formula  symmetry  case  theory  result
Ni12Ge3Se2  I-4m2, No. 119  -  r2SCAN+rVV10  density 8.66 g/cm³; energy above the convex hull of competing phases 44 meV per atom; cohesive energy of the solid 4.74 eV atom⁻¹; DOS at E_F 0.42 per eV per atom
InPaO3  Pm-3m  -  r²SCAN  heat of formation -2.8 eV atom⁻¹
ordered Cs1.5K1.5Ba2TaO6  C2/m, No. 12  wavelength: 589  HSE  real part of the complex refractive index at 589 nm from HSE06 bands 1.90; birefringence Δn (λ = 589 nm, HSE06 bands) 0.038
Sr3Bi3O7  P21/m  -  r2SCANh  mean atomic volume 20 A^3/atom